Simulation summary

r²SCAN+U+rVV10 predicts that KHg₂MnCl₈ (No. 2) has a net moment of 0.00 μB per atom. r²SCAN+rVV10 gives CsCuSeBr₆ (No. 5) an energy above hull of 135 meV/atom, a cohesive energy of 2.42 eV/atom and a density of 4.05 g/cm³.